Formula & Theory & Remark & Reaction energy (each species adsorbed separately) [eV] \\
\hline
dissociation of adsorbed Cu(CH$_{3}$C(CH$_{2}$)CH$_{3}$) into adsorbed Cu and adsorbed CH$_{3}$C(CH$_{2}$)CH$_{3}$ on Al/Cu-terminated θ-CuAl$_{2}$(101) & RPBE//rev-vdW-DF2 & this method puts whole depositions too far uphill & 0.09 \\